gas-phase dissociative ionization e⁻ + HfF4(thf) → HfF3(thf)⁺ + F + 2 e⁻, thf: tetrahydrofuran by PBE0-D3(BJ)//ωB97X-D3(BJ) (remark: not checked against measurements) → thermodynamic energy threshold E_thr at 0 K 12.17 eV
gaseous SeCl(OEt)⁺, doublet, cation of: chloro(ethoxo)selenium by ωB97X-D3(BJ) → zero-point vibrational energy (ZPVE) 1.971 eV
a rearranged form of amorphous InGaZnO4 with OH, after replacing 6.9 OH per nm² by F, 1.16 nm² cell by r2SCAN+rVV10 (remark: one patch of a glass that a learned potential made) → average Bader charge on added F atoms coordinated to 2 Zn -0.74 e, average F–Zn bond length of added F bonded to 2 Zn 1.931 Å
gas-phase DI process e⁻ + Zr(OH)3 → 2e⁻ + Zr(OH)2⁺ + OH by ωB97M-V//ωB97X-D3(BJ) (remark: not checked against measurements) → thermodynamic energy threshold E_thr at 0 K 11.79 eV
Lu3TlC (Pm-3m), r2SCAN structure by HSE06 (remark: its Fermi surface is small, so slight doping could change this greatly) → ⟨vF⟩ 4.72 ×10⁵ m/s
AlClI2 adsorbed on Al-terminated θ-CuAl2(001) by rev-vdW-DF2 (remark: this method missed its lab check on binding energies) → Gibbs free energy change on adsorption (harmonic) at 200 °C and 10 Pa -0.78 eV, Gibbs free energy change on adsorption (harmonic) at 300 °C and 10 Pa -0.51 eV, Gibbs free energy change on adsorption (harmonic) at 400 °C and 10 Pa -0.25 eV
the aqueous reaction HF + Ga(OH)2(AsH2)(H2O) → AsH3 + GaF(OH)2(H2O), undissociated molecules at 1 mol/L in pure water, no explicit solvent by PBE0-D3(BJ)/SMD//B3LYP-D4 (remark: checked against only a few measurements; the continuum hydrates HF too weakly) → Gibbs free energy change for the reaction at 25 °C -34.4 kJ mol⁻¹
gas-phase reaction AlH2(NHMe) → AlH2 + NHMe by ωB97M-V//PBE0-D3(BJ) (remark: not checked against measurements) → bond dissociation enthalpy at 298 K 431.1 kJ mol⁻¹, ΔG (298 K, 1 bar) 382 kJ mol⁻¹, ΔG (500 K, 1 bar) 348 kJ mol⁻¹, ΔG (700 K, 1 bar) 315 kJ mol⁻¹
β-Ga2O3 (C2/m), Al on Ga's site, tetrahedral Ga site, neutral, 1e20 defects/cm³ by HSE06 (partly with r2SCAN force constants) + T-matrix and Boltzmann transport (remark: the same calculation in r2SCAN missed its lab check; the longest shear waves are probably too slow) → mean rate of pure mass-difference scattering of phonons by defects at 1 THz 0.028 ns⁻¹
mono-H-terminated Si(111), one H per top-layer Si, etch step (*Si)SiHCl2 + H(g) → *Si• + SiH2Cl2(g) (H• breaking the last Si-Si back bond), surface unit cell of 1.15 nm² by rev-vdW-DF2//r2SCAN+rVV10 (remark: not checked against measurements) → net reaction energy including product desorption, relative to the separated reactants -0.98 eV, reaction energy from the separated reactants to the adsorbed products, before desorption -1.27 eV, E_des(product) 0.29 eV
S substituting for Al at the Σ9 (221)[1-10] symmetric tilt grain boundary in CsCl-type RuAl, Al-site substitution, d = 1.7 Å from the GB plane, GB area per solute 0.80 nm² by r²SCAN (remark: not checked against measurements) → solute binding energy relative to a substitutional site in bulk RuAl, negative if bound 0.09 eV
CF4 adsorbate on the clean (110) face of rutile-structured SnO2, molecularly adsorbed at 0.78 per nm² by HSE06-D3//r2SCAN+rVV10 (remark: not checked against measurements; depends on the slab's thickness) → ΔE_ads (negative means binding) -0.32 eV
an O vacancy with added N near the interface of amorphous HfO2 on amorphous In3GaZn2O8, 0.5 Å into the amorphous In3GaZn2O8 from interface 1 by r²SCAN (remark: one site in one model; not checked against measurements) → binding energy of N relative to a free N atom (positive if bound), charge state +1 before and after binding 3.57 eV, binding energy of N relative to a free N atom (positive if bound), charge state 0 before and after binding 3.73 eV
Ni3Si (Pm-3m), H trapped at a vacancy of Ni, H next to 5 Ni by r²SCAN → H LVM energy (lowest of 3 modes, fixed host) 83 meV, energy quantum of the second-highest of the three localised hydrogen vibrations with the host held fixed 134 meV, highest H vibrational frequency ħω in the rigid-lattice approximation 134 meV
gas-phase EI fragmentation GeO(OH) + e⁻ → [Ge(OH)]⁺ + O + 2e⁻ by r2SCAN-D4//ωB97X-D3(BJ) (remark: not checked against measurements) → thermodynamic energy threshold E_thr at 0 K 11.31 eV
layered hexagonal (held flat) Al0.67Sc0.33N with Y on 16.7% of the cation sites, stress-free, one quasi-random Al24Sc16Y8N48 cell by HSE06 on r2SCAN+rVV10 geometries (remark: not checked against measurements) → ΔE vs. wurtzite (B4) 85.5 meV per formula unit
cyclo[C(C(C)(CH3))CHCHC(CH)CHCH] adsorbed on Ru(10-11) by rev-vdW-DF2 → shortest adsorbate-to-substrate C–Ru bond distance 2.03 Å, maximum C-C bond length within the adsorbate 1.51 Å
Mo(CH2CHCH2)Cp(CO)2 adsorbed on Mo(110) precovered with 2.9 CH2CHCH2 per nm², 1.75 nm² surface supercell by rev-vdW-DF2 (remark: this method missed its lab check on clean surfaces; the layer rearranges into a higher form than its reference, and a lower one may exist; an adsorbed state may be short-lived; the search may have missed a lower arrangement of the layer) → binding energy to the surface (negative if bound) -2.40 eV
the gas-phase protolysis CoCp2 + HI → CoCpI + CpH by PBE0-D3(BJ)//ωB97X-D3(BJ) (remark: the same calculation in ωB97M-V missed its lab check on activation energies) → quartet-path enthalpy barrier at 298 K measured from the separated reactants 41.3 kJ mol⁻¹
gas-phase reaction Si(OH)(OtBu)3 + HF → SiF(OH)(OtBu)2 + tBuOH by transition-state theory on ωB97M(2)//PBE0-D3(BJ) (remark: not checked against measurements; the barrier from the reactants' complex may be much higher) → log10 of the rate per molecule in s⁻¹ at a co-reactant partial pressure of 100 Pa and 200 °C -4.7, log10 of the rate per molecule in s⁻¹ at a co-reactant partial pressure of 100 Pa and 300 °C -3.6, log10 of the rate per molecule in s⁻¹ at a co-reactant partial pressure of 100 Pa and 400 °C -2.8
tetragonal calcium nickel silicide (CaNi2Si2) (I4/mmm), (111)-oriented single crystal, current in the (111) plane at 90° to [1-10], completely diffuse boundary scattering at the surfaces by r2SCAN + a Boltzmann size-effect model (remark: not checked against measurements; its bulk resistivity comes from a calculation that missed its lab check) → resistivity at 295 K for a film thickness of 5 nm 22.2 μΩ·cm, resistivity at 295 K for a film thickness of 10 nm 17.0 μΩ·cm, resistivity at 295 K for a film thickness of 20 nm 14.4 μΩ·cm
the aqueous equilibrium [In(H2O)6]³⁺ + NH3 ⇌ [In(NH3)(H2O)5]³⁺ + H2O by ωB97M-V/SMD//B3LYP-D4 with 12 explicit outer waters plus a DLPNO-CCSD(T) correction found without them (remark: the same calculation in ωB97M-V/SMD missed its lab check; the method's mean absolute error on like measurements is 2.3 log units) → decadic logarithm of the complexation constant at 25 °C 7.2
bare Cu(111), reaction MoOCl4 → MoOCl3* + Cl*, 0.88 nm² cell, gas at 10 Pa by transition-state theory on rev-vdW-DF2//r2SCAN+rVV10 (remark: this method missed its lab check on sticking probabilities; the product can fall back, so it assumes a further step that takes 1 s) → log10(r_net / s⁻¹) per site at 150 °C, competing reactions neglected 0.9, log10(r_net / s⁻¹) per site at 250 °C, competing reactions neglected 0.9, log10(r_net / s⁻¹) per site at 350 °C, competing reactions neglected 0.8, log10(r_net / s⁻¹) per site at 450 °C, competing reactions neglected 0.7
wurtzite ZnO(0001) capacitor with short-circuited Al(111) electrodes, 8 cation planes thick, fcc Al strained to fit the film, single domain, at the interface that the polarization points away from by r2SCAN+rVV10 (remark: not checked against measurements; an electrode reconstructed; an interface reacted) → interplanar distance from the film's interfacial cation layer to the nearest electrode plane 2.90 Å, buckling Δz of the first electrode plane 2.21 Å, areal charge density σ of the nearer electrode half from Bader analysis 23.59 e/nm², average net Bader charge of the outermost O in the film -1.74 e, largest outward offset of the film's O from its terminal cation layer 3.12 Å
CHCHC adsorbed on Si-terminated Mo3Si(110) by r2SCAN+rVV10//rev-vdW-DF2 (remark: the same calculation in rev-vdW-DF2 missed its lab check) → E_form using CH4 gas and H2 gas as references 3.63 eV
amorphous multicomponent oxide with In, Ga and Zn cations in a mole ratio of 2:2:1, Ga atom (neighbours O at 1.82, 1.83, 1.85 and 1.96 Å; nearest metal Zn at 2.89 Å; 2.39 Å from the defect) at interstitial H (charge +1; as a hydroxyl; nearest metals Ga at 2.4 Å, Ga at 2.4 Å, In at 2.9 Å, In at 3.1 Å and Ga at 3.1 Å) by r2SCAN ΔSCF (remark: not checked against measurements; a learned potential made the glass; without the cell's charged background, about 0.2 eV higher per unit of positive charge) → Ga 2p core-level shift (CLS) from the mean Ga binding energy in the pristine film 0.10 eV
amorphous H12Si108 (a-Si:H, 10 at.% H), one CO molecule, energetically preferred site in one glass model, centered 2.34 Å from the nearest atom of the unperturbed network, closest approach C–H at 2.35 Å by PBE0-D3(BJ) on r2SCAN+rVV10 geometries (remark: not checked against measurements; a learned potential made the glass; for the intact gas, which may also react with the glass) → incorporation energy relative to the isolated gas species (negative if bound) -0.09 eV
amorphous SiO2 of low density, reaction Si-O + H2O → Si-OH + H-O of one molecule with one Si-O bond, at one 1.63 Å bond picked as typical, with the attacked Si bonded to 4 O, and the leaving O to 2 Si at an angle of 127° to the bond by rev-vdW-DF2 on r2SCAN+rVV10 geometries (remark: barely checked against measurements; the glass is a bond-switching model; probably about 0.2 eV too low, to judge by coupled cluster on molecules) → transition state energy ETS (referenced to the free gas and pristine glass) 1.42 eV, Ea (from the molecule's lowest state next to the bond) 1.85 eV
aqueous cleavage of the Hf-O bond of Hf(OH)3-OZr(OH)3 (a cluster model of doped or mixed HfO2) by HF with H3O⁺, microsolvated by 3 additional H2O, c(preassociated etchant) = 1 mol/L, entering ligand first adds to the metal center by ωB97M-V/SMD//B3LYP-D4 (remark: this method missed its lab check; another path, with a much lower barrier, may be taken instead; the metal has fewer neighbors than in many solids, so may react far more easily than its film; the metal may hold too few waters; ωB97M-V's barriers on metals are below measured ones; forms with a further bridge, which can be much lower, were left out) → activation free energy at 25 °C (largest rise from the reactants or any earlier minimum) 70.4 kJ mol⁻¹, log10(k_Eyring/s⁻¹) per bond at 25 °C with 1 mol/L pre-associated etchant 0.5
zinc blende Ga0.75Sc0.25N with La on 8.33% of the cation sites, stress-free, one quasi-random Ga32Sc12La4N48 cell by r2SCAN+rVV10 → cell volume per cation 25.43 Å^3
a Si dangling bond (backed by two Si and one O) near the interface of Al2O3 on Si(001), 0.6 Å into the Si from interface 1, the upper (001) face of Si against Al2O3, total charge +1, reaction: Si-H + H on an anion → bare Si + H2 by r2SCAN + harmonic transition-state theory (remark: one path at one site in one model; only H's modes are counted; no tunnelling; the same calculation in HSE06 missed its lab check) → KIE (kH/kD) of the forward reaction at 125 °C 2.8, KIE (kH/kD) of the forward reaction at 400 °C 1.8
amorphous SiOCN containing 11 atomic percent hydrogen (modeled as Si40O40N18C10H14), one triplet O2 molecule, at one cell's bottleneck, in a ring of 8 Si, 1 C, 2 N and 5 O atoms, centred 2.12 Å from the nearest atom of the undisturbed glass, closest contact O to H 2.27 Å by transition-state theory on r2SCAN+rVV10 (remark: not checked against measurements; the glass is a bond-switching model; the search can miss sites where the gas takes an electron or reacts; uncertain by an order of magnitude or more; a real film may be far more permeable) → log₁₀[P/(mol m⁻¹ s⁻¹ Pa⁻¹)] (that cell, dilute gas, 25 °C) -17.6, log₁₀[P/(mol m⁻¹ s⁻¹ Pa⁻¹)] (that cell, dilute gas, 200 °C) -16.6, log₁₀[P/(mol m⁻¹ s⁻¹ Pa⁻¹)] (that cell, dilute gas, 400 °C) -16.1